crystal & symmetry & lab value & method & result \\
\hline
MgNb2Si2 & P4/mbm & - & r2SCAN & formation energy -0.5 eV per atom \\
CsBaAs & Pnma & - & r²SCAN+rVV10 & magnetic moment 0.0 μB per atom \\
CsYZnSe$_3$ & Cmcm & - & r²SCAN+rVV10, averaged at 300 K & mean hole mass 0.68 mₑ \\
α-MoSi2 & I4/mmm & density 6.24 g/cm³ (tetragonal, X-ray density) & r²SCAN+rVV10 & density 6.33 g/cm³; energy above competing phases -158 meV/atom; cohesive energy 5.71 eV/atom; states at Fermi level 0.07 per eV per atom \\
double perovskite Ba2ScTaO6 & Fm-3m & - & r²SCAN with spin-orbit coupling & valley splitting of the valence edge in r2SCAN 0.000 meV \\
CsHf$_2$O$_3$(OH)$_3$ & R3 & - & r2SCAN & volume 14 Å³ per atom \\
hafnium nitride iodide (HfNI) & R$\bar{3}$m & - & derived from a calculation of effective masses (r²SCAN on HSE06+D3's structure, without spin-orbit coupling) & mean hole mass within the layers in r2SCAN 0.59 mₑ \\
KMo$_3$S$_3$ & P6$_3$/m & - & r²SCAN+rVV10 & width of the clear window above the lowest plasmon 1.19 eV; width of the hyperbolic range of photon energy 0.49 eV; chroma C* 9; lightness L* 67; redness a* 0.00; yellowness b* -9 \\
Cd2B5O9At·H2O & P1 & - & r2SCAN & energy above competing phases 48 meV/atom \\
Cd$_4$P$_2$Se & P4$_2$/nmc & - & r2SCAN & electron effective mass 0.06 electron masses \\
Cs2SrBr4 & I4/mmm & - & r²SCAN+rVV10 & magnetic moment 0.0 μB per atom \\
KVWO$_6$ & P4$_1$ & - & r2SCAN & static dielectric constant 45 \\